At the DFT (LDA) level, luzonite-type Ga₃InP₄ shows an energy of mixing from InP and GaP in the F-43m structure of 16.27 meV/atom.